Computed values

With DFT-PBEsol, we obtain for the triclinic RbBi2Br7(110) surface (P-1) (film 12.7 angstroms in thickness) an average nearest-neighbor distance of 2.792 Å, a distance between the top and bottom atomic planes of the slab of 13.42 Å and a minimum nearest-neighbour distance of 2.564 Å.

Calculations on the hexagonal Ti4BiN2S(11-20) surface (P-6m2) (film 6.4 angstroms in thickness) with DFT (r2SCAN) yield a work function Φ of 3.79 eV.